Task: estimate the DFT-HSE06 result for Pb substituting for Bi (site 2 of 2) in BiBaO$_3$ (P$\bar{1}$) (1 in 6) (remark: doubtful: the cell isn't fully relaxed).
Answer: density of states within about 0.4 eV of the Fermi level 0.089 states/eV per atom

Task: estimate the DFT-PBEsol result for Pd$_7$Ta (C2/m).
Answer: density of states within about 0.4 eV of the Fermi level 0.630 states/eV per atom

Task: estimate the HSE12s result for PdCuTa$_{10}$ (P$\bar{1}$).
Answer: density of states within about 0.4 eV of the Fermi level 0.641 states/eV per atom and energy of mixing from Ta5Cu and Ta5Pd in the C2/m structure 0.421 meV/atom

Q: What does r2SCAN+SOC give for Hf$_3$Ge$_2$ (P4/mbm)?
A: The density of states within about 0.4 eV of the Fermi level is 0.606 states/eV per atom.

Task: estimate the TPSS result for Pb substituting for Sb in Pt5SnSb (P4/mmm) (1 in 4).
Answer: density of states within about 0.4 eV of the Fermi level 0.357 states/eV per atom

Task: estimate the r2SCAN+SOC result for Cu$_5$Au$_6$ (Immm).
Answer: density of states within about 0.4 eV of the Fermi level 0.289 states/eV per atom

Q: What does HSE12s give for a neutral Ba-site vacancy in Ag$_4$Pd$_2$Ba (I4/mmm) (28-atom cell)?
A: The density of states within about 0.4 eV of the Fermi level is 0.270 states/eV per atom.

Task: estimate the DFT-r2SCAN result for La$_8$P$_3$Se$_5$ (R$\bar{3}$m).
Answer: density of states within about 0.4 eV of the Fermi level 0.425 states/eV per atom